| Compound | Case | Method | Remark | Energy of the transition state less that on the clean surface, both relative to the gas [eV] |
|---|---|---|---|---|
| SiH4* → SiH3* + H* on Ni/Si-terminated NiSi(111) with 1.7 preadsorbed CH2CHCH2 per nm² | 1.16 nm² cell | rev-vdW-DF2 | this method missed its lab check on clean surfaces' barriers; it binds differently on the clean surface; the clean surface's value is doubtful | -0.10 |
| Mo((CH3)3CN)2(N(CH3)2)2* → Mo(CH3C(CH2)(CH3)N)((CH3)3CN)(N(CH3)2)2* + H* on Mo(110) with 5.7 CH3/nm² preadsorbed | 1.75 nm² cell | r2SCAN+rVV10//rev-vdW-DF2 | the same calculation in rev-vdW-DF2 missed its lab check on clean surfaces' barriers; getting through the layer probably has a higher barrier; it binds differently on the clean surface | 4.15 |
| the reaction Ir(Me-amd)(CO)2* → Ir(CO)2* + Me-amd* on Ir(111) precovered with 7.4 O per nm² | 1.61 nm² cell, Me-amd: N,N'-dimethylacetamidinate | r2SCAN+rVV10//rev-vdW-DF2 | the same calculation in rev-vdW-DF2 missed its lab check on clean surfaces' barriers; DFT didn't follow the whole path; it binds differently on the clean surface | 1.73 |
| the reaction AlH(CH3)2* → Al(CH3)2* + H* on Al-terminated Al3Ti(110) precovered with 6.4 I per nm² | 1.4 nm² cell | RPBE//rev-vdW-DF2 | the layer has a lower arrangement that the search missed; the barrier may be far too high, as the path may not begin at the reactant's lowest pose; counts from the reactant's rearranged layer; the top may be too high, as its layer is in a higher form than the reactant's; it binds differently on the clean surface | 0.98 |
| reaction Rh(acac)(cod)* → Rh(cod)* + acac* on Rh(211) precovered with 5.6 CH3 per nm² | 1.78 nm² cell, acac: acetylacetonate, cod: 1,5-cyclooctadiene | rev-vdW-DF2 | this method missed its lab check on clean surfaces' barriers; the barrier may be too high, as the path starts above the reactants' lowest state; the clean surface was searched harder than the layer; DFT didn't follow the whole path | 2.62 |
| the reaction CoH(PF3)4* → Co(PF3)4* + H* on Co/Si-terminated CoSi(100) precovered with 3.8 I per nm² | 1.56 nm² cell | rev-vdW-DF2 | this method missed its lab check on clean surfaces' barriers; the search may have missed a lower arrangement of the layer; the clean surface's value is doubtful | 0.53 |
| the reaction SiH2I2* → SiHI2* + H* on Si-terminated tetragonal MoSi2(112) precovered with 3.6 (Cp) per nm² | 1.65 nm² cell | optB88-vdW//rev-vdW-DF2 | the same calculation in rev-vdW-DF2 missed its lab check on clean surfaces' barriers; the layer rearranges into a higher form than its reference, and a lower one may exist; the search may have missed a lower arrangement of the layer; the barrier may be too low, as DFT didn't follow the whole path; the clean surface was searched harder than the layer; the clean surface's cell may differ in width | 1.20 |
| reaction Mo(CH3NCH2)(N(CH3)2)* → Mo(N(CH3)2)* + CH3NCH2* on Si-terminated Mo3Si(110) precovered with 14.8 Si per nm² | 1.35 nm² cell | rev-vdW-DF2 | this method missed its lab check on clean surfaces' barriers; the layer has a lower arrangement that the search missed; the saddle has no imaginary mode on a rigid slab | -0.20 |
| elementary step HCOOH* → CHOH* + O* on the Ru(10-15) surface precovered by 2.4 Me-amd nm⁻² | 1.69 nm² cell, Me-amd: N,N'-dimethylacetamidinate | optB88-vdW//rev-vdW-DF2 | the same calculation in rev-vdW-DF2 missed its lab check on clean surfaces' barriers; the clean surface was searched harder than the layer; the clean surface's cell may differ in width | 0.38 |
| cleavage of adsorbed SiH2I2 to adsorbed SiHI2 plus adsorbed H on Ru/Si-terminated CsCl-type RuSi(110) precovered to 3.1 PF3 per nm² | 0.97 nm² cell | r2SCAN+rVV10//rev-vdW-DF2 | the same calculation in rev-vdW-DF2 missed its lab check on clean surfaces' barriers; the clean surface's value is doubtful | 0.90 |
| the reaction SiH3CH3* → SiH2CH3* + H* on Si-terminated CoSi2(111) precovered with 16.1 Si per nm² | 1.12 nm² cell | RPBE//rev-vdW-DF2 | it binds differently on the clean surface | 0.22 |
| Ni(CH2CHCH2)2* → Ni(CH2CHCH2)(CH2CHCH)* + H* on Al/Ni-terminated NiAl(110) with 5.3 preadsorbed C2H5 per nm² | 0.94 nm² cell | rev-vdW-DF2 | this method missed its lab check on clean surfaces' barriers; the layer has a lower arrangement that the search missed; the layer rearranges into a higher form than its reference, and a lower one may exist; it binds differently on the clean surface | 1.52 |